Relaxed structures from a DFT study of a neutral Ga atom on Si's site in clean Si(001)-2×1, strained by +1.5% in its plane

They can include metastable forms and reference structures, such as a clean host or a free molecule. Learned potentials proposed many of the starting structures, and made any amorphous part.

A slab (GaH32Si223, net moment 1 μB), relaxed in r2SCAN+rVV10 with the first 64 atoms held:
256
Lattice="15.6054 0 0 0 15.6054 0 0 0 30" pbc="T T F"
H 1.144 1.951 6
H 2.758 1.951 6
H 5.045 1.951 6
H 6.659 1.951 6
H 8.946 1.951 6
H 10.56 1.951 6
H 12.848 1.951 6
H 14.462 1.951 6
H 1.144 5.852 6
H 2.758 5.852 6
H 5.045 5.852 6
H 6.659 5.852 6
H 8.946 5.852 6
H 10.56 5.852 6
H 12.848 5.852 6
H 14.462 5.852 6
H 1.144 9.753 6
H 2.758 9.753 6
H 5.045 9.753 6
H 6.659 9.753 6
H 8.946 9.753 6
H 10.56 9.753 6
H 12.848 9.753 6
H 14.462 9.753 6
H 1.144 13.655 6
H 2.758 13.655 6
H 5.045 13.655 6
H 6.659 13.655 6
H 8.946 13.655 6
H 10.56 13.655 6
H 12.848 13.655 6
H 14.462 13.655 6
Si 0 1.951 6.955
Si 3.901 1.951 6.955
Si 7.803 1.951 6.955
Si 11.704 1.951 6.955
Si 0 5.852 6.955
Si 3.901 5.852 6.955
Si 7.803 5.852 6.955
Si 11.704 5.852 6.955
Si 0 9.753 6.955
Si 3.901 9.753 6.955
Si 7.803 9.753 6.955
Si 11.704 9.753 6.955
Si 0 13.655 6.955
Si 3.901 13.655 6.955
Si 7.803 13.655 6.955
Si 11.704 13.655 6.955
Si 0 0 8.3
Si 3.901 0 8.3
Si 7.803 0 8.3
Si 11.704 0 8.3
Si 0 3.901 8.3
Si 3.901 3.901 8.3
Si 7.803 3.901 8.3
Si 11.704 3.901 8.3
Si 0 7.803 8.3
Si 3.901 7.803 8.3
Si 7.803 7.803 8.3
Si 11.704 7.803 8.3
Si 0 11.704 8.3
Si 3.901 11.704 8.3
Si 7.803 11.704 8.3
Si 11.704 11.704 8.3
Si 1.951 0 9.64
Si 5.852 0 9.646
Si 9.754 0 9.639
Si 13.655 0 9.646
Si 1.95 3.901 9.639
Si 5.852 3.902 9.646
Si 9.753 3.902 9.638
Si 13.654 3.902 9.646
Si 1.951 7.803 9.639
Si 5.852 7.803 9.646
Si 9.754 7.803 9.638
Si 13.655 7.803 9.646
Si 1.95 11.704 9.639
Si 5.852 11.704 9.646
Si 9.753 11.704 9.638
Si 13.654 11.704 9.646
Si 1.951 1.951 10.98
Si 5.853 1.951 10.992
Si 9.753 1.951 10.978
Si 13.654 1.952 10.992
Si 1.951 5.852 10.979
Si 5.853 5.852 10.993
Si 9.753 5.852 10.978
Si 13.654 5.852 10.992
Si 1.951 9.753 10.979
Si 5.853 9.753 10.992
Si 9.753 9.753 10.978
Si 13.654 9.753 10.992
Si 1.951 13.655 10.98
Si 5.853 13.654 10.992
Si 9.753 13.654 10.978
Si 13.654 13.654 10.992
Si 0.006 1.952 12.329
Si 3.895 1.952 12.329
Si 7.812 1.951 12.329
Si 11.695 1.952 12.329
Si 0.007 5.853 12.329
Si 3.894 5.853 12.329
Si 7.812 5.853 12.329
Si 11.695 5.852 12.329
Si 0.007 9.752 12.328
Si 3.894 9.753 12.329
Si 7.811 9.752 12.329
Si 11.695 9.753 12.329
Si 0.007 13.653 12.329
Si 3.895 13.654 12.329
Si 7.812 13.654 12.329
Si 11.695 13.654 12.329
Si 0.005 0 13.671
Si 3.89 0 13.672
Si 7.813 0 13.672
Si 11.687 0 13.67
Si 0.015 3.903 13.673
Si 3.894 3.903 13.674
Si 7.819 3.902 13.673
Si 11.694 3.903 13.674
Si 0.007 7.802 13.674
Si 3.887 7.803 13.673
Si 7.811 7.802 13.675
Si 11.686 7.803 13.673
Si 0.014 11.701 13.672
Si 3.894 11.703 13.674
Si 7.819 11.703 13.673
Si 11.694 11.703 13.674
Si 1.946 0 15.033
Si 5.853 0 14.992
Si 9.75 0 15.043
Si 13.646 0 14.989
Si 1.955 3.903 15.041
Si 5.859 3.903 14.991
Si 9.757 3.903 15.045
Si 13.658 3.904 14.991
Si 1.947 7.803 15.041
Si 5.848 7.803 14.992
Si 9.749 7.803 15.046
Si 13.647 7.803 14.99
Si 1.955 11.702 15.041
Si 5.859 11.702 14.991
Si 9.757 11.702 15.045
Si 13.658 11.701 14.99
Si 5.857 1.953 16.324
Si 13.652 1.952 16.321
Si 5.854 5.853 16.325
Si 13.649 5.854 16.325
Si 5.854 9.753 16.326
Si 13.649 9.751 16.326
Si 5.857 13.652 16.323
Si 13.652 13.653 16.32
Si 1.95 1.947 16.388
Si 9.754 1.951 16.398
Si 1.952 5.854 16.397
Si 9.752 5.853 16.403
Si 1.952 9.752 16.397
Si 9.751 9.752 16.403
Si 1.95 13.658 16.388
Si 9.754 13.654 16.398
Si 3.939 1.948 17.693
Si 15.567 1.946 17.694
Si 7.768 1.955 17.709
Si 11.743 1.955 17.705
Si 3.942 5.853 17.704
Si 7.762 5.856 17.712
Si 11.74 5.854 17.713
Si 15.564 5.853 17.699
Si 3.942 9.752 17.705
Si 7.762 9.75 17.712
Si 11.74 9.75 17.713
Si 15.564 9.753 17.7
Si 11.743 13.65 17.705
Si 3.939 13.657 17.693
Si 7.768 13.651 17.709
Si 15.567 13.66 17.694
Si 3.983 -0.001 19.036
Si 7.771 0 19.048
Si 11.791 -0.001 19.039
Si 15.574 0 19.046
Si 3.93 3.894 19.037
Si 15.527 3.896 19.031
Si 15.572 7.803 19.046
Si 3.93 11.711 19.037
Si 15.526 11.71 19.031
Si 7.727 3.907 19.056
Si 11.733 3.903 19.057
Si 3.99 7.802 19.051
Si 7.769 7.803 19.064
Si 11.772 7.802 19.063
Si 7.726 11.699 19.056
Si 11.733 11.702 19.057
Si 1.986 -0.001 20.261
Si 9.792 0 20.255
Si 1.916 3.897 20.256
Si 9.725 3.916 20.293
Si 1.984 7.802 20.262
Si 9.776 7.803 20.301
Si 1.915 11.708 20.256
Si 9.724 11.689 20.293
Si 5.877 0 20.504
Si 13.685 0 20.507
Si 5.812 3.893 20.498
Si 13.636 3.89 20.496
Si 5.882 7.803 20.529
Si 13.683 7.803 20.508
Si 5.812 11.712 20.498
Si 13.636 11.715 20.496
Si 9.758 1.943 21.577
Si 1.95 1.95 21.574
Si 1.948 5.848 21.571
Si 9.713 5.861 21.633
Si 9.712 9.745 21.633
Si 1.949 9.756 21.569
Si 1.95 13.654 21.575
Si 9.758 13.662 21.577
Si 5.847 1.947 21.895
Si 13.658 1.949 21.899
Si 5.842 5.826 21.897
Si 13.68 5.836 21.88
Si 5.842 9.78 21.896
Si 13.68 9.769 21.88
Si 5.847 13.659 21.896
Si 13.658 13.656 21.901
Si 11.588 1.839 23.115
Si 3.778 1.851 23.113
Si 7.921 2.023 23.106
Si 0.123 2.05 23.113
Si 0.128 5.74 23.113
Si 7.871 5.701 23.149
Si 3.775 5.947 23.105
Si 11.631 5.9 23.109
Si 3.774 9.662 23.103
Si 11.63 9.706 23.109
Si 0.129 9.862 23.112
Si 7.871 9.905 23.15
Si 0.122 13.554 23.116
Si 7.92 13.58 23.106
Si 3.779 13.759 23.117
Si 11.588 13.766 23.115
Si 1.002 0 23.844
Si 8.813 -0.001 23.832
Si 2.893 3.9 23.844
Si 10.686 3.878 23.842
Si 0.999 7.801 23.835
Si 2.894 11.71 23.845
Si 10.683 11.727 23.84
Ga 8.56 7.803 24.012
Si 10.984 7.803 24.323
Si 3.226 0.003 24.527
Si 11.04 0 24.541
Si 0.67 3.895 24.535
Si 8.466 3.854 24.517
Si 3.223 7.805 24.506
Si 0.67 11.708 24.533
Si 8.464 11.751 24.52

A slab (GaH32Si223, net moment 1 μB), relaxed in r2SCAN+rVV10 with the first 64 atoms held:
256
Lattice="15.6054 0 0 0 15.6054 0 0 0 30" pbc="T T F"
H 1.144 1.951 6
H 2.758 1.951 6
H 5.045 1.951 6
H 6.659 1.951 6
H 8.946 1.951 6
H 10.56 1.951 6
H 12.848 1.951 6
H 14.462 1.951 6
H 1.144 5.852 6
H 2.758 5.852 6
H 5.045 5.852 6
H 6.659 5.852 6
H 8.946 5.852 6
H 10.56 5.852 6
H 12.848 5.852 6
H 14.462 5.852 6
H 1.144 9.753 6
H 2.758 9.753 6
H 5.045 9.753 6
H 6.659 9.753 6
H 8.946 9.753 6
H 10.56 9.753 6
H 12.848 9.753 6
H 14.462 9.753 6
H 1.144 13.655 6
H 2.758 13.655 6
H 5.045 13.655 6
H 6.659 13.655 6
H 8.946 13.655 6
H 10.56 13.655 6
H 12.848 13.655 6
H 14.462 13.655 6
Si 0 1.951 6.955
Si 3.901 1.951 6.955
Si 7.803 1.951 6.955
Si 11.704 1.951 6.955
Si 0 5.852 6.955
Si 3.901 5.852 6.955
Si 7.803 5.852 6.955
Si 11.704 5.852 6.955
Si 0 9.753 6.955
Si 3.901 9.753 6.955
Si 7.803 9.753 6.955
Si 11.704 9.753 6.955
Si 0 13.655 6.955
Si 3.901 13.655 6.955
Si 7.803 13.655 6.955
Si 11.704 13.655 6.955
Si 0 0 8.3
Si 3.901 0 8.3
Si 7.803 0 8.3
Si 11.704 0 8.3
Si 0 3.901 8.3
Si 3.901 3.901 8.3
Si 7.803 3.901 8.3
Si 11.704 3.901 8.3
Si 0 7.803 8.3
Si 3.901 7.803 8.3
Si 7.803 7.803 8.3
Si 11.704 7.803 8.3
Si 0 11.704 8.3
Si 3.901 11.704 8.3
Si 7.803 11.704 8.3
Si 11.704 11.704 8.3
Si 1.95 0 9.639
Si 5.852 0 9.646
Si 9.753 0 9.639
Si 13.654 0 9.646
Si 1.951 3.901 9.64
Si 5.852 3.902 9.646
Si 9.754 3.902 9.638
Si 13.654 3.902 9.646
Si 1.95 7.803 9.639
Si 5.852 7.803 9.646
Si 9.753 7.803 9.638
Si 13.654 7.803 9.646
Si 1.951 11.704 9.64
Si 5.852 11.704 9.646
Si 9.754 11.704 9.638
Si 13.654 11.703 9.646
Si 1.95 1.951 10.98
Si 5.853 1.951 10.992
Si 9.753 1.951 10.978
Si 13.653 1.952 10.992
Si 1.95 5.852 10.98
Si 5.853 5.852 10.992
Si 9.754 5.852 10.978
Si 13.654 5.852 10.993
Si 1.951 9.753 10.98
Si 5.853 9.753 10.992
Si 9.754 9.753 10.979
Si 13.654 9.753 10.993
Si 1.95 13.655 10.98
Si 5.853 13.654 10.992
Si 9.754 13.654 10.978
Si 13.653 13.654 10.992
Si 0.006 1.951 12.329
Si 3.895 1.952 12.329
Si 7.812 1.952 12.329
Si 11.695 1.951 12.329
Si 0.007 5.852 12.33
Si 3.894 5.853 12.329
Si 7.812 5.852 12.329
Si 11.695 5.853 12.33
Si 0.007 9.753 12.33
Si 3.894 9.753 12.329
Si 7.812 9.753 12.329
Si 11.695 9.753 12.33
Si 0.006 13.653 12.329
Si 3.895 13.654 12.329
Si 7.812 13.653 12.329
Si 11.695 13.654 12.329
Si 0.008 0 13.67
Si 3.896 0 13.671
Si 7.82 0 13.67
Si 11.693 0 13.672
Si 0.007 3.902 13.674
Si 3.888 3.903 13.672
Si 7.813 3.902 13.674
Si 11.687 3.902 13.672
Si 0.014 7.802 13.674
Si 3.895 7.803 13.674
Si 7.821 7.802 13.673
Si 11.695 7.803 13.675
Si 0.007 11.703 13.674
Si 3.888 11.703 13.672
Si 7.813 11.703 13.674
Si 11.687 11.704 13.672
Si 1.951 0 15.03
Si 5.862 0 14.989
Si 9.757 0 15.043
Si 13.653 0 14.994
Si 1.948 3.902 15.04
Si 5.849 3.904 14.991
Si 9.75 3.903 15.046
Si 13.647 3.903 14.991
Si 1.955 7.803 15.041
Si 5.861 7.803 14.992
Si 9.758 7.803 15.047
Si 13.658 7.803 14.993
Si 1.948 11.703 15.04
Si 5.85 11.702 14.991
Si 9.75 11.703 15.046
Si 13.647 11.703 14.991
Si 5.855 1.952 16.32
Si 13.647 1.953 16.325
Si 5.859 5.854 16.326
Si 13.652 5.852 16.326
Si 5.859 9.752 16.326
Si 13.652 9.754 16.326
Si 5.855 13.654 16.321
Si 13.647 13.652 16.325
Si 1.948 1.946 16.386
Si 9.753 1.951 16.399
Si 1.953 5.852 16.395
Si 9.756 5.853 16.404
Si 1.953 9.753 16.396
Si 9.756 9.753 16.404
Si 1.947 13.659 16.386
Si 9.752 13.655 16.399
Si 3.937 1.942 17.689
Si 15.565 1.95 17.694
Si 7.764 1.955 17.706
Si 11.737 1.955 17.712
Si 3.945 5.852 17.701
Si 7.769 5.854 17.714
Si 11.744 5.855 17.714
Si 15.567 5.851 17.7
Si 3.945 9.752 17.7
Si 7.768 9.752 17.714
Si 11.744 9.75 17.714
Si 15.567 9.755 17.7
Si 11.737 13.65 17.713
Si 3.937 13.663 17.689
Si 7.765 13.651 17.707
Si 15.565 13.656 17.694
Si 3.932 0 19.045
Si 7.717 0 19.042
Si 15.523 0 19.035
Si 3.976 3.889 19.024
Si 15.573 3.896 19.039
Si 3.941 7.803 19.049
Si 15.526 7.803 19.038
Si 3.975 11.716 19.024
Si 15.573 11.71 19.039
Si 11.734 0 19.052
Si 7.775 3.902 19.059
Si 11.775 3.907 19.061
Si 7.738 7.803 19.063
Si 11.74 7.803 19.064
Si 7.775 11.703 19.06
Si 11.775 11.698 19.062
Si 1.914 0 20.259
Si 9.714 0 20.262
Si 1.984 3.896 20.253
Si 9.78 3.914 20.306
Si 1.921 7.803 20.258
Si 9.735 7.803 20.304
Si 1.984 11.708 20.253
Si 9.78 11.691 20.306
Si 5.821 0 20.509
Si 13.631 0 20.504
Si 5.864 3.881 20.486
Si 13.69 3.895 20.503
Si 5.833 7.802 20.514
Si 13.641 7.802 20.511
Si 5.863 11.724 20.486
Si 13.69 11.711 20.503
Si 9.751 1.942 21.59
Si 1.952 1.95 21.573
Si 1.952 5.848 21.565
Si 9.779 5.867 21.641
Si 9.779 9.739 21.642
Si 1.952 9.757 21.566
Si 1.952 13.655 21.572
Si 9.751 13.664 21.59
Si 5.852 1.947 21.904
Si 13.663 1.945 21.896
Si 5.82 5.821 21.867
Si 13.672 5.84 21.889
Si 5.82 9.784 21.868
Si 13.672 9.766 21.889
Si 5.852 13.658 21.904
Si 13.663 13.66 21.896
Si 0.125 1.846 23.114
Si 7.919 1.813 23.134
Si 11.597 2.036 23.116
Si 3.779 2.052 23.114
Si 3.772 5.738 23.105
Si 7.849 5.796 23.115
Si 11.632 5.793 23.131
Si 0.129 5.948 23.103
Si 0.129 9.656 23.104
Si 7.848 9.808 23.115
Si 11.632 9.812 23.131
Si 3.772 9.869 23.107
Si 3.779 13.555 23.114
Si 11.596 13.571 23.115
Si 0.126 13.758 23.114
Si 7.919 13.793 23.133
Si 2.9 0.001 23.843
Si 8.85 3.827 23.816
Si 1.005 3.897 23.841
Si 2.912 7.804 23.826
Si 1.005 11.707 23.842
Si 8.848 11.777 23.815
Si 10.705 0.001 23.854
Ga 8.784 7.802 24.005
Si 11.165 7.803 24.263
Si 0.676 -0.001 24.528
Si 3.229 3.898 24.531
Si 11.066 3.902 24.494
Si 0.689 7.802 24.504
Si 3.23 11.709 24.532
Si 11.064 11.704 24.491
Si 8.475 0 24.57

A slab (GaH32Si223, net moment 1 μB), relaxed in r2SCAN+rVV10 with the first 64 atoms held:
256
Lattice="15.6054 0 0 0 15.6054 0 0 0 30" pbc="T T F"
H 1.144 1.951 6
H 2.758 1.951 6
H 5.045 1.951 6
H 6.659 1.951 6
H 8.946 1.951 6
H 10.56 1.951 6
H 12.848 1.951 6
H 14.462 1.951 6
H 1.144 5.852 6
H 2.758 5.852 6
H 5.045 5.852 6
H 6.659 5.852 6
H 8.946 5.852 6
H 10.56 5.852 6
H 12.848 5.852 6
H 14.462 5.852 6
H 1.144 9.753 6
H 2.758 9.753 6
H 5.045 9.753 6
H 6.659 9.753 6
H 8.946 9.753 6
H 10.56 9.753 6
H 12.848 9.753 6
H 14.462 9.753 6
H 1.144 13.655 6
H 2.758 13.655 6
H 5.045 13.655 6
H 6.659 13.655 6
H 8.946 13.655 6
H 10.56 13.655 6
H 12.848 13.655 6
H 14.462 13.655 6
Si 0 1.951 6.955
Si 3.901 1.951 6.955
Si 7.803 1.951 6.955
Si 11.704 1.951 6.955
Si 0 5.852 6.955
Si 3.901 5.852 6.955
Si 7.803 5.852 6.955
Si 11.704 5.852 6.955
Si 0 9.753 6.955
Si 3.901 9.753 6.955
Si 7.803 9.753 6.955
Si 11.704 9.753 6.955
Si 0 13.655 6.955
Si 3.901 13.655 6.955
Si 7.803 13.655 6.955
Si 11.704 13.655 6.955
Si 0 0 8.3
Si 3.901 0 8.3
Si 7.803 0 8.3
Si 11.704 0 8.3
Si 0 3.901 8.3
Si 3.901 3.901 8.3
Si 7.803 3.901 8.3
Si 11.704 3.901 8.3
Si 0 7.803 8.3
Si 3.901 7.803 8.3
Si 7.803 7.803 8.3
Si 11.704 7.803 8.3
Si 0 11.704 8.3
Si 3.901 11.704 8.3
Si 7.803 11.704 8.3
Si 11.704 11.704 8.3
Si 1.951 0 9.639
Si 5.852 0 9.646
Si 9.753 0 9.639
Si 13.654 0 9.646
Si 1.951 3.902 9.639
Si 5.852 3.902 9.646
Si 9.753 3.902 9.638
Si 13.654 3.901 9.646
Si 1.951 7.803 9.639
Si 5.852 7.802 9.646
Si 9.754 7.802 9.638
Si 13.654 7.802 9.646
Si 1.951 11.704 9.639
Si 5.852 11.704 9.646
Si 9.753 11.704 9.639
Si 13.654 11.704 9.646
Si 1.951 1.951 10.979
Si 5.853 1.951 10.992
Si 9.753 1.951 10.978
Si 13.654 1.951 10.992
Si 1.951 5.852 10.979
Si 5.853 5.852 10.993
Si 9.753 5.852 10.978
Si 13.654 5.852 10.993
Si 1.951 9.753 10.979
Si 5.853 9.753 10.992
Si 9.753 9.753 10.978
Si 13.654 9.753 10.992
Si 1.951 13.655 10.981
Si 5.853 13.655 10.993
Si 9.753 13.655 10.978
Si 13.653 13.655 10.992
Si 0.008 1.951 12.328
Si 3.895 1.952 12.329
Si 7.811 1.951 12.329
Si 11.695 1.952 12.329
Si 0.008 5.852 12.329
Si 3.894 5.852 12.329
Si 7.812 5.852 12.33
Si 11.695 5.852 12.329
Si 0.008 9.752 12.327
Si 3.895 9.752 12.328
Si 7.812 9.751 12.329
Si 11.695 9.753 12.329
Si 0.006 13.655 12.328
Si 3.896 13.655 12.331
Si 7.812 13.655 12.33
Si 11.693 13.655 12.329
Si 0.007 0.001 13.671
Si 3.889 0.002 13.672
Si 7.812 0.001 13.673
Si 11.685 0.002 13.672
Si 0.015 3.901 13.672
Si 3.895 3.902 13.674
Si 7.82 3.901 13.674
Si 11.694 3.902 13.675
Si 0.007 7.802 13.673
Si 3.888 7.802 13.673
Si 7.812 7.802 13.675
Si 11.686 7.803 13.673
Si 0.013 11.703 13.669
Si 3.897 11.702 13.673
Si 7.82 11.702 13.672
Si 11.693 11.703 13.673
Si 1.947 -0.001 15.038
Si 5.85 0.003 14.992
Si 9.748 0.004 15.046
Si 13.647 0.004 14.987
Si 1.955 3.901 15.04
Si 5.86 3.903 14.992
Si 9.757 3.903 15.047
Si 13.659 3.903 14.989
Si 1.947 7.802 15.04
Si 5.848 7.801 14.992
Si 9.749 7.802 15.047
Si 13.647 7.803 14.989
Si 1.954 11.703 15.035
Si 5.862 11.7 14.992
Si 9.756 11.701 15.045
Si 13.657 11.703 14.987
Si 5.857 1.954 16.327
Si 13.648 1.954 16.323
Si 5.855 5.852 16.327
Si 13.652 5.853 16.322
Si 5.857 9.749 16.329
Si 13.648 9.753 16.323
Si 5.855 13.654 16.318
Si 13.657 13.657 16.313
Si 1.949 1.948 16.392
Si 9.752 1.954 16.405
Si 1.951 5.851 16.396
Si 9.752 5.852 16.405
Si 1.949 9.755 16.39
Si 9.751 9.751 16.404
Si 1.956 13.652 16.389
Si 9.753 13.655 16.396
Si 3.939 1.946 17.696
Si 15.562 1.95 17.697
Si 7.765 1.961 17.719
Si 11.74 1.962 17.713
Si 3.941 5.849 17.703
Si 7.763 5.854 17.715
Si 11.745 5.853 17.709
Si 15.565 5.855 17.699
Si 7.766 9.741 17.72
Si 3.937 9.754 17.696
Si 11.74 9.751 17.712
Si 15.564 9.755 17.695
Si 3.944 13.645 17.698
Si 7.763 13.654 17.702
Si 11.748 13.658 17.694
Si 15.571 13.655 17.69
Si 7.769 0 19.049
Si 11.791 0.001 19.039
Si 3.929 3.892 19.041
Si 15.516 3.901 19.036
Si 3.978 7.807 19.035
Si 15.571 7.807 19.041
Si 3.94 11.699 19.049
Si 7.721 11.703 19.045
Si 11.744 11.714 19.042
Si 15.53 11.707 19.032
Si 3.984 15.597 19.034
Si 15.58 15.601 19.035
Si 7.722 3.912 19.07
Si 11.723 3.913 19.067
Si 7.771 7.791 19.079
Si 11.779 7.798 19.059
Si 9.79 0.002 20.259
Si 1.909 3.896 20.253
Si 9.716 3.951 20.311
Si 1.98 7.804 20.257
Si 9.792 7.789 20.305
Si 1.92 11.701 20.26
Si 9.727 11.717 20.253
Si 1.988 15.601 20.257
Si 5.805 3.906 20.512
Si 13.626 3.905 20.51
Si 5.858 7.797 20.511
Si 13.688 7.807 20.508
Si 5.828 11.69 20.517
Si 13.638 11.71 20.495
Si 5.876 15.592 20.503
Si 13.695 15.597 20.494
Si 1.954 1.947 21.568
Si 9.78 1.966 21.563
Si 1.915 5.848 21.561
Si 1.958 9.752 21.577
Si 9.762 9.772 21.561
Si 1.955 13.652 21.572
Si 9.759 13.662 21.584
Si 9.75 5.867 21.705
Si 5.83 1.939 21.883
Si 13.68 1.938 21.878
Si 5.763 5.854 21.894
Si 13.676 5.859 21.905
Si 5.87 9.741 21.914
Si 13.673 9.767 21.885
Si 5.854 13.645 21.903
Si 13.668 13.653 21.894
Si 3.773 1.844 23.118
Si 11.619 1.833 23.082
Si 7.916 1.908 23.068
Si 0.129 2.046 23.108
Si 0.12 5.747 23.116
Si 3.72 5.959 23.092
Si 3.789 9.647 23.119
Si 11.606 9.687 23.087
Si 7.964 9.834 23.108
Si 0.128 9.86 23.112
Si 0.129 13.549 23.113
Si 7.919 13.496 23.134
Si 3.782 13.751 23.114
Si 11.601 13.757 23.112
Si 11.652 5.988 23.162
Ga 7.719 5.825 23.274
Si 2.883 3.899 23.838
Si 0.995 7.804 23.842
Si 2.906 11.698 23.843
Si 10.705 11.716 23.837
Si 8.849 15.51 23.828
Si 1.006 15.601 23.841
Si 10.901 3.901 23.892
Si 8.809 7.802 23.928
Si 8.628 3.837 24.181
Si 11.07 -0.001 24.53
Si 0.661 3.893 24.528
Si 3.216 7.799 24.526
Si 11.073 7.863 24.507
Si 0.681 11.704 24.531
Si 3.23 15.599 24.531
Si 8.479 11.668 24.551
